$\mathrm{Cl_{O}}$ in baddeleyite (ZrO$_{2}$) (+1 charge state, on the oxygen site with 3 zirconium neighbors between 2.05 and 2.16 Å) was studied in r2SCAN meta-GGA, where its Zr Bader charge averaged over 2 atoms located 2.4 Å from the center of the defect equals 2.59 e, its Bader partial charge q on one zirconium atom lying 2.6 Å from the defect center equals 2.63 e, its Bader partial charge q on one oxygen atom lying 2.6 Å from the defect center equals -1.29 e, its Bader charge of one O atom 2.7 Å from the defect center (lower value of the 2 types at that distance) equals -1.36 e, its Bader charge of one O atom 2.7 Å from the defect center (higher value of the 2 types at that distance) equals -1.30 e and its O Bader charge averaged over 2 atoms located 2.8 Å from the center of the defect equals -1.33 e.